formula; case; theory; remark; result
5-layer stack of BN in Ab Ba Ac Ca Ac stacking; stacking sequence read from the bottom up, capital letters denote anions; r2SCAN+rVV10; -; "spacing between the facing atomic planes of layers 1 and 2 (from the bottom) 3.285 Å; spacing between the facing atomic planes of layers 2 and 3 (from the bottom) 3.262 Å; spacing between the facing atomic planes of layers 3 and 4 (from the bottom) 3.273 Å; spacing between the facing atomic planes of layers 4 and 5 (from the bottom) 3.285 Å"
OsF⁺ formation from gas-phase OsOF (e⁻ + OsOF → OsF⁺ + O + 2e⁻); -; B2GP-PLYP-D3(BJ)//ωB97X-D3(BJ); not checked against measurements; thermochemical threshold energy at 0 K 15.12 eV
P21/c monoclinic phase of Hf0.5Zr0.5O2 with Be dopants at 9.38% of cation sites and charge-neutralizing O vacancies at 4.69% of sites; zero stress, one Zr15Hf14Be3O61 special quasirandom structure (SQS); LDA; not checked against measurements; "shortest edge of the pseudocubic cell 5.076 Å; middle edge of the pseudocubic cell 5.122 Å; longest edge of the pseudocubic cell 5.246 Å"
gaseous OsMe4; name: tetramethylosmium; ωB97M-V//ωB97X-D3(BJ); -; change in the cation's energy on relaxing from the neutral's geometry -0.09 eV